## gaseous Nb(SH)3, name: tris(sulfanyl)niobium
binary-encounter-Bethe (BEB) theory on G0W0 levels//ωB97X-D3(BJ) results
remark: not checked against measurements
electron-impact total ionization cross section (TICS) at 50 eV: 18.6 Å²
electron-impact total ionization cross section (TICS) at 70 eV: 18.7 Å²
electron-impact total ionization cross section (TICS) at 100 eV: 17.4 Å²
electron-impact total ionization cross section (TICS) at 200 eV: 13.1 Å²
electron-impact total ionization cross section (TICS) at 500 eV: 7.33 Å²
electron-impact total ionization cross section (TICS) at 1000 eV: 4.36 Å²

## polar orthorhombic (Pca21) Hf0.5Zr0.5O2 with Ga on 12.5% of the cation sites and compensating vacancies on 3.12% of the O sites, clamped to the polar phase's (111) plane at +2% biaxial strain, in its own lowest orientation, one quasi-random Hf14Zr14Ga4O62 cell
HSE06 on r2SCAN+rVV10 geometries results
remark: not checked against measurements; the best-oriented polar phase is strongly distorted
calculated energy band gap (counting any defect levels): 5.3 eV

## aqueous cleavage of the Si-O bond of Si-OH at a corner of the cage Si4O6, whose other corners bear H (a cluster model of SiO2) by water (helped by H3PO4), 3 additional explicit water molecules, 1 M etchant, associative mechanism
ωB97M-V/SMD//B3LYP-D4 results
remark: this method missed its lab check; in ωB97M-V/SMD it lies below a neighboring minimum, so is no barrier from that side
free energy of the third transition state (2 hydrogen transfers) relative to the isolated reactants at 25 °C: 51.4 kJ/mol

## the gas-phase protolysis VOCl3 + HN(CH3)2 → VO(N(CH3)2)Cl2 + HCl
transition-state theory with Eckart tunneling on PBE0-D3(BJ)//ωB97X-D3(BJ) results
remark: the same calculation in ωB97M-V missed its lab check on rates
decadic logarithm of the reaction rate constant in cm³ per molecule per second at 100 °C in the high-pressure limit: -18.0
decadic logarithm of the reaction rate constant in cm³ per molecule per second at 200 °C in the high-pressure limit: -17.3
decadic logarithm of the reaction rate constant in cm³ per molecule per second at 300 °C in the high-pressure limit: -16.7
decadic logarithm of the reaction rate constant in cm³ per molecule per second at 400 °C in the high-pressure limit: -16.3

## zinc-blende GaAs in F-43m, Ga on As's site next to S on As's site, charge +1, spin 1, about Cs symmetry, nucleus: Ga with 4 Ga at 2.39 to 2.52 Å, part of the defect and with the most spin
PBEsol on HSE06 geometries results
remark: the ground state is unsure
integrated spin magnetization in the atom's Voronoi volume: 0.373 electrons

## H-terminated Si(111) (one H per surface Si atom), etch step (*Si)GeH(OH)2 + H(g) → *Si• + GeH2(OH)2(g) (H• breaking the last Ge-Si back bond, from the Ge side), supercell cross-section 1.15 nm²
rev-vdW-DF2//r2SCAN+rVV10 results
remark: r2SCAN+rVV10 missed its lab check on barriers; for an etchant aimed at that atom, though a free one may go elsewhere; no saddle was found; semilocal DFT tends to lower or remove radicals' barriers
effective activation energy Ea,eff (largest rise from any state to any subsequent state, desorption included): 0.24 eV

## H interstitial close to the Si(111)/Si₃N₄ interface, 5.8 Å deep in the Si from interface 1, bonds to 2 Si at charge +1 vs. 1 Si at charge -1
HISS results
remark: one site in one model; the same calculation in HSE06 missed its lab check
defect effective U parameter centered on charge state 0: -0.05 eV

## SiO₂/Si₀.₇₅Ge₀.₂₅(001) strained to Si, O atom (bonded to 2 Si at 1.61 to 1.67 Å with an angle of 131°; 3.1 Å from the defect's centre; 1.5 Å into the amorphous SiO2 from the interface) at a Si dangling bond (backed by two Si and one Ge, a centre of the Pb family) (charge -1; 0.7 Å into the Si0.75Ge0.25 from the interface) in a stack
HSE06 ΔSCF results
remark: atoms' shifts narrowly missed their lab check; one small model of the interface; the alloy is an ordered stand-in
XPS binding-energy shift of O 1s from the same atom's defect-free value: -0.69 eV

## F⁻-mediated splitting of Si(OH)₂F-OSiH₃ (SiO₂ model cluster) at its Si–O bond under aqueous conditions, associative path, 1 extra explicit water, 1 M etchant
ωB97M-V/SMD//B3LYP-D4 results
remark: this method missed its lab check; with so few waters the separated reactants lie too high, so the etchant seems too reactive
ΔG(separated reactants → reactant complex) at 25 °C: -24.2 kJ/mol
first transition-state free energy referenced to the reactants at infinite separation (silicon–fluorine bond formation, 25 °C): -10.2 kJ/mol
ΔG of the adduct intermediate with respect to the separate reactants at 25 °C: -41.8 kJ/mol
G(TS2) − G(separated reactants) for Si–O bond breaking with H transfer at 25 °C: 22.3 kJ/mol
ΔG of the product complex vs. separated reactants (25 °C): -31.1 kJ/mol

## amorphous In-Ga-Zn oxide (In:Ga:Zn = 1:3:2), In atom (with a share of the trapped electrons; neighbours O at 2.09, 2.18, 2.38 and 2.40 Å; nearest metal Zn at 2.88 Å; 1.54 Å from the defect) at an O vacancy (charge 0; the missing O was bonded to 1 In, 1 Ga and 2 Zn; nearest metals In at 1.5 Å, Zn at 1.8 Å, Ga at 2.0 Å, Zn at 2.5 Å and Ga at 3.6 Å)
r2SCAN results
remark: a learned potential made the glass
s-electron gain inside the atomic sphere vs. the same atom with no defect: 0.16

## interstitial H in amorphous In-Sn oxide (In:Sn = 9:1), mean over sites
r2SCAN + transition-state theory results
remark: a learned potential made the glass; not checked against measurements
base-10 logarithm of the transition-state-theory rate (per second) of the lowest-barrier proton migration step to another O, q = +1, 100 °C: 6.4
base-10 logarithm of the transition-state-theory rate (per second) of the lowest-barrier proton migration step to another O, q = +1, 250 °C: 8.3
base-10 logarithm of the transition-state-theory rate (per second) of the lowest-barrier proton migration step to another O, q = +1, 400 °C: 9.3

## carbon interstitial close to the amorphous Al₂O₃/amorphous InGaZn₄O₇ interface, on the amorphous InGaZn₄O₇ side of interface 1 at 1.8 Å, 3 O neighbours in the +4 state and 1 O + 2 Zn in the 0 state
HISS results
remark: one site in one model; one charge is only metastable; the glass itself may hold the carrier; not converged with the cell's size; its depth differs with its charge; the same calculation in HSE06 missed its lab check
+4/+3 CTL referenced to the VBM of amorphous InGaZn₄O₇: 3.77 eV
+2/0 CTL referenced to the VBM of amorphous InGaZn₄O₇: 3.91 eV

## amorphous indium gallium zinc oxide with an atomic ratio of In:Ga:Zn = 2:3:1, O atom (bonded to 3 In and 1 Ga; 2.96 Å from the defect) at an O vacancy (charge +2; the missing O was bonded to 2 In and 2 Ga; nearest metals Ga at 2.4 Å, In at 2.5 Å, Ga at 2.6 Å, In at 2.9 Å and In at 3.6 Å)
LAK on r2SCAN geometries results
remark: such values missed their lab check; a learned potential made the glass
NQCC C_Q for ¹⁷O: 3.11 MHz

## hydroxylated α-cristobalite SiO₂(101) (single silanols, 4.9 OH/nm²), band of the O-H stretch of weakly hydrogen-bonded OH bonded to Si (the lower in wavenumber of 2 such; 2 modes per cell) at the reacting site before the step O-H* + SiMe3(OMe) → O-SiMe2(OMe)* + CH4, supercell cross-section 1.6 nm²
rev-vdW-DF2 results
remark: such values missed their lab check in r2SCAN+rVV10
intensity-weighted centroid of the harmonic frequencies: 3539 cm⁻¹

## the aqueous equilibrium [Ga(C6H4O2)2(H2O)]⁻ + C6H4O2²⁻ ⇌ [Ga(C6H4O2)3]³⁻ + H2O, ligand, in any protonation state: catecholate
PBE0-D3(BJ)/SMD//B3LYP-D4 with no outer waters results
remark: the same calculation in ωB97M-V/SMD missed its lab check; the method's mean absolute error on like measurements is 10.0 log units
decadic logarithm of the complexation constant at 25 °C: 19.0

## zb-AlN:In,Lu with In on 8.33% and Lu on 8.33% of cation sites, cell and ions relaxed to zero stress, single Al₄₀In₄Lu₄N₄₈ SQS cell
r2SCAN+rVV10 results
effective coordination of N atoms: 3.8
average bond length of N: 1.921 angstrom

## HfZrO₄ in Pc, Sc replacing Hf complexed with H in an interstitial position, polar orthorhombic phase, Hf and Zr in alternate (001) planes, charge -1, spin 1/2, about C1 symmetry, nucleus: O with 2 Hf at 2.11 to 2.27 Å and 2 Zr at 2.14 to 2.23 Å, 2.23 Å from the atom with the most spin
PBEsol on HSE06 geometries results
remark: this charge is never the stable one; the sign means little, as η is near 1
¹⁷O NQCC: -1.13 MHz

## wz-ZnO(101̄0) surface, modified from bare by replacing O with 2 Cl (1.5 nm⁻²), recoil ejection of Zn from the surface, Zn launched straight out along the surface normal, 2×Zn-O + 2×Zn-Cl bonds, 2.85 Å under the highest atom, A = 1.34 nm², T = 0 K
r2SCAN molecular dynamics results
remark: not checked against measurements
estimated kinetic energy of outward center-of-mass motion of escaped ZnCl for a recoil of 13.85 eV: 2.73 eV

## initially bare Al(110), then modified (added Br: 8.9 per nm²), recoil ejection of Br from the surface, kick along the outward normal to the Br atom, which has 1 Br-Al bond to the surface and is outermost, 0.90 nm² cell at 0 K
PBEsol on r2SCAN geometries results
remark: the same calculation in r2SCAN missed its lab check on differences between elements' cohesive energies
frozen-geometry removal energy E_rem of neutral Br: 4.41 eV

## GaF₃(011̄2), fivefold site, ligand transfer F* + NbCl5 → Cl* + NbFCl4, which hands Cl to a top Ga atom (originally bonded to 5 F), 2.01 nm^2 surface supercell
r2SCAN+rVV10 results
remark: the ligand ends on another atom
Cl-Ga distance after reaction between the atoms meant to be bonded: 3.87 angstrom

## a-Ga₂O₃, Ga atom (bonded to 4 O at 1.84 to 1.89 Å) (the higher in coupling of 2 such), pristine, quenched model 7
LAK on r2SCAN geometries results
remark: such values missed their lab check; a learned potential made the glass
NQCC C_Q for Ga-71: 19.7 MHz

## B1 MgO, Fe replacing Mg, charge 0, spin 2, about C2h symmetry, nucleus: Mg with 6 O at 2.06 to 2.11 Å, 4.21 Å from the atom with the most spin, mean of 4 alike
HSE06 results
remark: the isotropic part lacks core polarization
isotropic hyperfine constant a(²⁵Mg): -0.47 MHz
anisotropic ²⁵Mg hyperfine coupling constant b (A∥ = a + 2b): -0.10 MHz

## In-Ga-O in the amorphous phase (In:Ga at. ratio 3:1), O atom (bonded to 4 In at 2.12 to 2.24 Å), pristine, quenched model 6
r2SCAN with semicore states results
remark: such values missed their lab check; a learned potential made the glass; the sign means little, as η is near 1
NQCC C_Q for ¹⁷O: -1.40 MHz

## amorphous In₃GaZn₂O₈ with an amorphous Al₂O₃ overlayer, In atom (bonded to 4 O at 2.09 to 2.15 Å and 1 F at 2.24 Å; bonded to the added F; 0.7 Å into the amorphous Al2O3 from the interface) at an O vacancy with added F (charge +1; 1.2 Å into the amorphous In3GaZn2O8 from the interface) in a stack
r2SCAN ΔSCF on HSE06 geometries results
remark: atoms' shifts narrowly missed their lab check; one small model of the interface
XPS binding-energy shift of In 3d from the same atom's defect-free value: 0.72 eV